{"formula": "Ca2In2S5 (calcium indium sulfide)", "sg": "P-3m1", "case": "+1.6% equibiaxial strain in (0001)", "xc": "r2SCAN+D3(BJ)-ATM", "volume [Å³/atom]": 25}